Simulation summary

- Y6S3Te5Se (space group Cm, monoclinic): LDA computed energy gap 1.2 eV
- MnFeCoNi (space group I-4m2): r²SCAN DOS near EF (about ±0.2 eV) 0.957 states/eV per atom, Fermi velocity averaged over the Fermi surface 2.505 10⁵ m/s, spin polarisation of the electronic states near the Fermi level -61.08 %, max. atomic spin moment ms 3.272 μ_B
- Co-Ag-Al compound Co4AgAl5 (space group P4/mmm, tetragonal), (110) surface plane, 4.0-Å-thick slab: r²SCAN work function Φ 4.8 eV
- BiSb3SeTe5 (space group Cm): HSE06@PBE computed lowest direct bandgap 0.425 eV
- molybdenum platinum silicide (MoPt2Si3) (space group Pmc21, orthorhombic): SCAN+rVV10 DOS near EF (about ±0.4 eV) 0.193 states/eV per atom
- strontium calcium manganese selenide (SrCaMnSe3) (space group Cmcm, orthorhombic), Fe at the Mn position, substituted fraction x = 1/6: r2SCAN+rVV10 (remark: not the ground state) total spin magnetic moment of the cell 29 μ_B, max. atomic spin moment ms 4.315 μ_B
- strontium gallium aluminum sulfide (SrGaAlS4) (space group P4/nbm, tetragonal), (100) surface plane, 11.0-Å-thick slab: HSE γ_surf 0.2 J m-2
- Pd-Ni-Cu compound PdNi4Cu4 (space group I4/mmm, tetragonal), (110) surface plane, 10.7-Å-thick slab: MS-B86bl work function Φ 4.4 eV
- hafnium niobium antimonide (Hf2NbSb) (space group P4/mmm, tetragonal): HSE ΔEf -0.4 eV/atom
- palladium cobalt nickel antimonide (Pd2CoNiSb8) (space group P-1, triclinic): r2SCAN+rVV10 V/N 21 Å^3/atom
- nickel platinum aluminum silicide (Ni2Pt2Al5Si3) (space group Fmm2, orthorhombic): LDA DOS near EF (about ±0.4 eV) 0.322 states/eV per atom
- Ir-Ni-Cu compound IrNiCu2 (space group P4mm, tetragonal), (110) surface plane, 5.5-Å-thick slab: HSE computed energy gap 0.0 eV
- La2Ag2SiSn (space group P3m1): r²SCAN DOS near EF (about ±0.2 eV) 0.164 states/eV per atom
- Ag-Al compound Ag5Al2 (space group P-1, triclinic), In at the Al position, substituted fraction x = 1/8: WC (remark: doubtful: it includes the strain energy of another functional's geometry) ΔE_sub 0.3 eV
- andalusite (Al2SiO5), Cd at the Al position (5-fold site), substituted fraction x = 1/8: LDA total spin magnetic moment of the cell 0.995 μ_B, max. atomic spin moment ms 0.170 μ_B
- In2SeS (space group Imm2, orthorhombic), sheet, thickness of 2 layers: rVV10 cleavage energy 0.3 J m-2